| crystal | space group | functional | theoretical band gap [eV] | experiment |
|---|---|---|---|---|
| rock-salt yttrium mononitride | - | GLLB-SC | 1.61 | band gap 1.5 eV |
| lithium magnesium arsenide (LiMgAs) | P4/nmm, No. 129 | rev-vdW-DF2 | 0.00 | - |